DFT results

Q: What does transition-state theory on optB88-vdW//r²SCAN+rVV10 give for the reaction [C8H20NSi]* + HfCl4 → Cl* + [C8H20NSi]HfCl3* at a full inhibitor layer of butyl(dimethylamino)dimethylsilane (bound by SiMe2(nBu)(NMe2) → SiC8H20N* + ½ H2; 2.0 per nm²) on bare tungsten(110) (1.48 nm² periodic slab, gas held at 10 Pa) (remark: not checked against measurements; from a constrained structure, not a true saddle; with estimated vibrations)?
A: The log10 of the rate constant from the adsorbed state in s⁻¹ at 250 °C is -0.8.

Q: What does transition-state theory on HSE06-D3(BJ)//r²SCAN+rVV10 give for the reaction HfCl4 → HfCl3* + Cl* at a full inhibitor layer of aniline (bound by aniline → C6H6N* + H*; 2.7 per nm²) on bare amorphous Al2O3 (1.11 nm² cell, gas at 10 Pa) (remark: not checked against measurements; one patch of a glass that a learned potential made; with estimated vibrations)?
A: The log10 of the rate constant from the adsorbed state in s⁻¹ at 250 °C is -5.0.

Q: What does transition-state theory on optB88-vdW//r²SCAN+rVV10 give for the reaction [C6H5N]H* + TiBr4 → [C6H5N]TiBr3* + HBr at a full inhibitor layer of aniline (bound by aniline → C6H6N* + ½ H2; 4.5 per nm²), less one molecule per cell, on bare TiN(100) surface (1.78 nm² periodic slab, gas held at 10 Pa) (remark: not checked against measurements; from a constrained structure, not a true saddle; the top may be a constrained point on the way into the layer; with estimated vibrations)?
A: The log10 of the rate constant from the adsorbed state in s⁻¹ at 400 °C is 6.7 and the log10 γ (γ = reaction probability per collision) at 400 °C is -5.5.

Q: What does transition-state theory on optB88-vdW//r²SCAN+rVV10 give for the reaction O-H* + Ni(dmap)2 → O-Ni(dmap)* + Hdmap (Ni(dmap)2 = bis(1-dimethylamino-2-propoxo)nickel) at a full inhibitor layer of (dimethylamino)trimethylsilane (bound by SiMe3(NMe2) + H* → SiC3H9* + C2H7N; 2.8 per nm²) on a-SiO₂ (4.1 OH/nm²) (1.45 nm² periodic slab, gas held at 10 Pa) (remark: not checked against measurements; crowded by its periodic images; from a constrained structure, not a true saddle; its electronic state is in doubt; one patch of a glass that a learned potential made; the slab has a lower form; with estimated vibrations)?
A: The log10 of the rate constant from the adsorbed state in s⁻¹ at 250 °C is -21.9.

Q: What does transition-state theory on HSE06-D3(BJ)//r²SCAN+rVV10 give for the reaction MoOCl3* + H2 → MoHCl3(OH)* on amorphous MoO3 with 4.1 OH per nm² (a model of molybdenum's native oxide), carrying the product of MoOCl4 → MoOCl3* + Cl* (1.46 nm² cell, gas at 10 Pa) (remark: not checked against measurements; one patch of a glass that a learned potential made; the precursor's own reaction is doubtful; with estimated vibrations)?
A: The log10 of the rate constant from the adsorbed state in s⁻¹ at 250 °C is -13.1.

Task: estimate the transition-state theory on optB88-vdW//r²SCAN+rVV10 result for the reaction [C4H9S]* + HfI4 → I* + [C4H9S]HfI3 at a full inhibitor layer of butanethiol (bound by BuSH → C4H9S* + ½ H2; 6.1 per nm²), less one molecule per cell, on bare copper(111) (1.48 nm² periodic slab, gas held at 10 Pa) (remark: not checked against measurements; from a constrained structure, not a true saddle; with estimated vibrations).
Answer: log10 of the rate constant from the adsorbed state in s⁻¹ at 250 °C -3.6 and log10 γ (γ = reaction probability per collision) at 250 °C -14.6

Q: What does transition-state theory on HSE06-D3(BJ)//r²SCAN+rVV10 give for the reaction AsH3 → AsH2* + H* on dimerized Ge(100)-(2×1) surface saturated with one H atom per dimer atom (1.28 nm² periodic slab, gas held at 10 Pa) (remark: r2SCAN+rVV10 missed its lab check on sticking probabilities; with estimated vibrations)?
A: The log10 of the rate constant from the adsorbed state in s⁻¹ at 250 °C is -7.0.

Q: What does transition-state theory on rev-vdW-DF2//r²SCAN+rVV10 give for the reaction [C8H17S]* + Ru(EtCp)2 → EtCp* + [C8H17S]Ru(EtCp) (Ru(EtCp)2 = bis(ethylcyclopentadienyl)ruthenium) at a full inhibitor layer of 1-octanethiol (bound by OctSH → C8H17S* + ½ H2; 5.7 per nm²), less one molecule per cell, on bare ruthenium(0001) (1.57 nm² periodic slab, gas held at 10 Pa) (remark: not checked against measurements; a higher saddle may lie on the way; an inhibitor lifts off the surface, over an unknown barrier; from a constrained structure, not a true saddle; includes a rearrangement of the surface; the reference layer relaxed to a lower form; the top may be a constrained point on the way into the layer; with estimated vibrations)?
A: The log10 of the rate constant from the adsorbed state in s⁻¹ at 250 °C is -17.4.

Task: estimate the transition-state theory on optB88-vdW//r²SCAN+rVV10 result for the reaction MoOCl4 → MoOCl3* + Cl* on amine-functionalized monoclinic HfO₂(001) bearing 3.8 bridging NH₂ and 3.8 bridging OH groups per square nanometer (1.06 nm² periodic slab, gas held at 10 Pa) (remark: r2SCAN+rVV10 missed its lab check on sticking probabilities; the saddle may be that of another motion; the slab has a lower form).
Answer: log10 of the rate constant from the adsorbed state in s⁻¹ at 250 °C 11.6

Task: estimate the transition-state theory on rev-vdW-DF2//r²SCAN+rVV10 result for the reaction MoCl5 → MoCl4* + Cl* at a full inhibitor layer of butanethiol (bound by BuSH → C4H9S* + ½ H2; 5.4 per nm²) on bare platinum(111) (1.67 nm² periodic slab, gas held at 10 Pa) (remark: not checked against measurements; an unconfirmed saddle; each molecule is taken to wait as the bound ion; includes a rearrangement of the surface; the adsorbed precursor is ionized, so this holds only at about one per cell; the inhibitors move aside, over an unknown barrier; with estimated vibrations).
Answer: log10 of the rate constant from the adsorbed state in s⁻¹ at 400 °C -6.9

Q: What does transition-state theory on optB88-vdW//r²SCAN+rVV10 give for the reaction MoO2Br* + H2 → MoHOBr(OH)* on a-TiO₂ (4.1 OH/nm²) bearing O-MoO₂Br* from O-H* + MoO₂Br₂ → O-MoO₂Br* + HBr (1.46 nm² periodic slab, gas held at 10 Pa) (remark: not checked against measurements; one patch of a glass that a learned potential made; the precursor's own reaction is doubtful; with estimated vibrations)?
A: The log10 of the rate constant from the adsorbed state in s⁻¹ at 250 °C is -6.2.

Q: What does transition-state theory on HSE06-D3(BJ)//r²SCAN+rVV10 give for the reaction O-[C3H9Si]* + MoCl5 → O-MoCl4* + [C3H9Si]Cl at a full inhibitor layer of (dimethylamino)trimethylsilane (bound by SiMe3(NMe2) + H* → SiC3H9* + C2H7N; 3.9 per nm²) on a-Ta₂O₅ (4.7 OH/nm²) (1.27 nm² periodic slab, gas held at 10 Pa) (remark: not checked against measurements; a higher saddle may lie on the way; an unconfirmed saddle; one patch of a glass that a learned potential made; other bonds change too; the slab has a lower form; with estimated vibrations)?
A: The log10 of the rate constant from the adsorbed state in s⁻¹ at 400 °C is -8.2.

Q: What does transition-state theory on optB88-vdW//r²SCAN+rVV10 give for the reaction Si(OH)(OtBu)3 → Si(OH)(OtBu)2* + OtBu* (Si(OH)(OtBu)3 = tris(tert-butoxy)(hydroxy)silane) at a full inhibitor layer of butanethiol (bound by BuSH → C4H9S* + ½ H2; 5.9 per nm²) on bare molybdenum(110) (1.54 nm² periodic slab, gas held at 10 Pa) (remark: not checked against measurements; a structure isn't fully relaxed; a surface atom is drawn up, over an unknown barrier; from a constrained structure, not a true saddle; with estimated vibrations)?
A: The log10 of the rate constant from the adsorbed state in s⁻¹ at 250 °C is -85.9.

Q: What does transition-state theory on optB88-vdW//r²SCAN+rVV10 give for the reaction RuCpEt(CO)2 → Ru(C5H5)(CO)2* + Et* (RuCpEt(CO)2 = dicarbonyl(cyclopentadienyl)(ethyl)ruthenium) on wurtzite CoO(0001) with 5.7 bridging OH per nm² (a model of cobalt's native oxide) (1.40 nm² cell, gas at 10 Pa) (remark: r2SCAN+rVV10 missed its lab check on sticking probabilities; a lower path may exist; the saddle may be that of another motion; this method nearly closes the oxide's gap; with estimated vibrations)?
A: The log10 of the rate constant from the adsorbed state in s⁻¹ at 250 °C is -1.4.

Task: estimate the transition-state theory on optB88-vdW//r²SCAN+rVV10 result for the reaction [C4H9S]* + MoCl5 → Cl* + [C4H9S]MoCl4 at a full inhibitor layer of butanethiol (bound by BuSH → C4H9S* + ½ H2; 6.5 per nm²), less one molecule per cell, on bare NiAl(110) surface (0.92 nm² periodic slab, gas held at 10 Pa) (remark: not checked against measurements; a lower path may exist; each molecule is taken to wait as the bound ion; from a constrained structure, not a true saddle; the adsorbed precursor is ionized, so this holds only at about one per cell; the reference layer relaxed to a lower form; the top may be a constrained point on the way into the layer; with estimated vibrations).
Answer: log10 of the rate constant from the adsorbed state in s⁻¹ at 400 °C -2.6

Q: What does transition-state theory on ωB97M-V//r²SCAN+rVV10 give for the reaction Ru(dmpd)* + H2 → RuH* + Hdmpd on hydroxylated monoclinic ZrO2(-111), with 4.5 bridging OH per nm², carrying the product of O-H* + Ru(dmpd)2 → O-Ru(dmpd)* + Hdmpd (1.33 nm² periodic slab, gas held at 10 Pa) (remark: not checked against measurements; includes a rearrangement of the surface; the precursor's own reaction is doubtful; with estimated vibrations)?
A: The log10 of the rate constant from the adsorbed state in s⁻¹ at 250 °C is 5.2.